Simulation summary

a-InGaZnO (In:Ga:Zn = 5:1:3), In atom (bonded to 5 O; 3.89 Å from the defect) at an O vacancy holding two H (charge 0; as two H on metals; the missing O was bonded to 3 In and 1 Zn; nearest metals In at 2.0 Å, In at 2.5 Å, Zn at 2.5 Å, In at 2.7 Å and In at 2.8 Å) by r²SCAN (remark: such values missed their lab check, which had only other elements; a learned potential made the glass; includes a lasting rearrangement of the glass) => ¹¹⁵In quadrupolar coupling constant C_Q 237 MHz, electric field gradient asymmetry parameter 0.21
a-InGaZnO (In:Ga:Zn = 10:1:1), In atom (bonded to 5 O at 2.06 to 2.24 Å), pristine, quenched model 3 by LAK on r2SCAN geometries (remark: such values missed their lab check, which had only other elements; a learned potential made the glass) => ¹¹⁵In quadrupolar coupling constant C_Q -253 MHz
In2O3 in the amorphous state, In atom (bonded to 4 O; 2.65 Å from the defect) at an O vacancy (charge 0; the missing O was bonded to 3 In; nearest metals In at 1.7 Å, In at 2.0 Å, In at 2.6 Å, In at 3.8 Å and In at 3.8 Å) by LAK on r2SCAN geometries (remark: such values missed their lab check, which had only other elements; a learned potential made the glass; it may ionize in a larger cell) => ¹¹⁵In quadrupolar coupling constant C_Q 392 MHz
a-InZnO (In:Zn = 5:1), In atom (bonded to 6 O; 3.88 Å from the defect) at interstitial H (charge -1; as H on metal; nearest metals In at 1.9 Å, In at 2.0 Å, In at 2.2 Å, In at 3.2 Å and Zn at 3.3 Å) by LAK on r2SCAN geometries (remark: such values missed their lab check, which had only other elements; a learned potential made the glass; usually not the lowest form at this charge) => ¹¹⁵In quadrupolar coupling constant C_Q 145 MHz
amorphous In-Ga-Zn oxide (In:Ga:Zn = 2:1:1), In atom (bonded to 5 O; 3.13 Å from the defect) at interstitial H (charge +1; as a hydroxyl; nearest metals In at 2.5 Å, Ga at 2.7 Å, In at 2.7 Å, In at 2.8 Å and In at 3.1 Å) by r²SCAN (remark: such values missed their lab check, which had only other elements; a learned potential made the glass) => ¹¹⁵In quadrupolar coupling constant C_Q -233 MHz, electric field gradient asymmetry parameter 0.80
a-InGaO (In:Ga = 3:1), In atom (bonded to 5 O and 1 H; to 6 O without the defect; 2.05 Å from the defect) at interstitial H (charge -1; as H on metal; nearest metals In at 1.8 Å, In at 2.0 Å, Ga at 3.3 Å, Ga at 3.4 Å and Ga at 3.5 Å) by LAK on r2SCAN geometries (remark: such values missed their lab check, which had only other elements; a learned potential made the glass; usually not the lowest form at this charge; includes a lasting rearrangement of the glass) => ¹¹⁵In quadrupolar coupling constant C_Q -131 MHz
low-density amorphous InGaZnO4 (5.53 g/cm³), In atom (bonded to 6 O; 3.82 Å from the defect) at an O vacancy (charge +2; the missing O was bonded to 1 In, 1 Ga and 1 Zn; nearest metals Zn at 2.4 Å, In at 2.5 Å, Ga at 2.7 Å, Zn at 3.0 Å and In at 3.2 Å) by r²SCAN (remark: such values missed their lab check, which had only other elements; a learned potential made the glass) => ¹¹⁵In quadrupolar coupling constant C_Q -179 MHz, electric field gradient asymmetry parameter 0.43
a-InGaO (In:Ga = 1:2), In atom (bonded to 6 O; 2.68 Å from the defect) at interstitial H (charge +1; as a hydroxyl; nearest metals Ga at 2.4 Å, In at 2.5 Å, Ga at 2.6 Å, In at 2.7 Å and Ga at 2.8 Å) by HSE06 on r2SCAN geometries (remark: such values missed their lab check, which had only other elements; a learned potential made the glass; the sign means little, as η is near 1) => ¹¹⁵In quadrupolar coupling constant C_Q 177 MHz
amorphous In-Ga-Zn oxide (In:Ga:Zn = 1:3:2), In atom (neighbours O at 2.05, 2.10 and 2.20 Å; H at 1.79 and 1.99 Å; nearest metal Zn at 3.08 Å; 1.58 Å from the defect) at an O vacancy holding two H (charge 0; as two H on metals; the missing O was bonded to 2 In, 1 Ga and 1 Zn; nearest metals In at 1.6 Å, Ga at 1.8 Å, Zn at 2.7 Å, In at 3.3 Å and Ga at 3.8 Å) by LAK on r2SCAN geometries (remark: such values missed their lab check, which had only other elements; a learned potential made the glass; the structure isn't a minimum in HSE06; includes a lasting rearrangement of the glass) => ¹¹⁵In quadrupolar coupling constant C_Q -181 MHz, electric field gradient asymmetry parameter 0.52
a-InGaZnO (In:Ga:Zn = 4:1:1), In atom (bonded to 6 O; 2.70 Å from the defect) at interstitial H (charge -1; as a hydroxyl; nearest metals In at 2.3 Å, Zn at 2.4 Å, In at 2.6 Å, In at 2.7 Å and In at 3.4 Å) by LAK on r2SCAN geometries (remark: such values missed their lab check, which had only other elements; a learned potential made the glass; it may ionize in a larger cell; metals trap two of the electrons, and in HSE06 such forms are almost never as stable as charge +1; includes a lasting rearrangement of the glass) => ¹¹⁵In quadrupolar coupling constant C_Q 144 MHz
a-InZnO (In:Zn = 1:3), In atom (bonded to 6 O; 2.57 Å from the defect) at an O vacancy (charge +2; the missing O was bonded to 3 In and 1 Zn; nearest metals Zn at 1.7 Å, In at 2.6 Å, In at 2.7 Å, In at 2.8 Å and Zn at 3.2 Å) by HSE06 on r2SCAN geometries (remark: such values missed their lab check, which had only other elements; a learned potential made the glass; includes a lasting rearrangement of the glass) => ¹¹⁵In quadrupolar coupling constant C_Q 223 MHz
a-InZnO (In:Zn = 1:1), In atom (bonded to 6 O; 3.73 Å from the defect) at an O vacancy holding one H (charge +1; as H on metal; the missing O was bonded to 4 In; nearest metals In at 2.1 Å, In at 2.1 Å, In at 2.4 Å, In at 2.5 Å and In at 3.6 Å) by LAK on r2SCAN geometries (remark: such values missed their lab check, which had only other elements; a learned potential made the glass) => ¹¹⁵In quadrupolar coupling constant C_Q 157 MHz
amorphous In-Ga oxide (In:Ga = 1:1), In atom (bonded to 6 O; 2.61 Å from the defect) at interstitial H (charge -1; as a hydroxyl; nearest metals Ga at 2.6 Å, In at 2.6 Å, In at 2.6 Å, In at 2.7 Å and In at 3.2 Å) by r²SCAN (remark: such values missed their lab check, which had only other elements; a learned potential made the glass; it may ionize in a larger cell; metals trap two of the electrons, and in HSE06 such forms are almost never as stable as charge +1) => ¹¹⁵In quadrupolar coupling constant C_Q 231 MHz, electric field gradient asymmetry parameter 0.66
a-InGaZnO (In:Ga:Zn = 2:2:1), In atom (neighbours O at 2.17, 2.19, 2.22, 2.24, 2.24 and 2.25 Å; nearest metal Ga at 2.93 Å; 2.3 Å from the defect) at interstitial H (charge +1; as a hydroxyl; nearest metals In at 2.3 Å, Ga at 2.6 Å, In at 2.6 Å, In at 2.7 Å and Ga at 2.9 Å) by HSE06 on r2SCAN geometries (remark: such values missed their lab check, which had only other elements; a learned potential made the glass) => ¹¹⁵In quadrupolar coupling constant C_Q -119 MHz, electric field gradient asymmetry parameter 0.20
amorphous In-Ga-Zn oxide (In:Ga:Zn = 3:1:2), In atom (with a share of the trapped electrons; neighbours O at 2.00, 2.25 and 2.39 Å; nearest metal In at 2.85 Å; 1.54 Å from the defect) at an O vacancy (charge 0; the missing O was bonded to 2 In, 1 Ga and 1 Zn; nearest metals In at 1.5 Å, In at 1.7 Å, Ga at 2.3 Å, Zn at 2.9 Å and Ga at 3.4 Å) by HSE06 on r2SCAN geometries (remark: such values missed their lab check, which had only other elements; a learned potential made the glass; includes a lasting rearrangement of the glass) => ¹¹⁵In quadrupolar coupling constant C_Q -593 MHz, electric field gradient asymmetry parameter 0.51
a-InGaZnO (In:Ga:Zn = 1:1:2), In atom (with a share of the trapped electrons; neighbours O at 2.12, 2.20, 2.26, 2.28 and 2.32 Å; nearest metal Ga at 2.93 Å; 3.22 Å from the defect) at interstitial H (charge -1; as a hydroxyl; nearest metals Zn at 2.3 Å, In at 2.5 Å, In at 2.8 Å, Zn at 2.8 Å and Ga at 3.1 Å) by LAK on r2SCAN geometries (remark: such values missed their lab check, which had only other elements; a learned potential made the glass; it may ionize in a larger cell; metals trap two of the electrons, and in HSE06 such forms are almost never as stable as charge +1; includes a lasting rearrangement of the glass) => ¹¹⁵In quadrupolar coupling constant C_Q 102 MHz, electric field gradient asymmetry parameter 0.43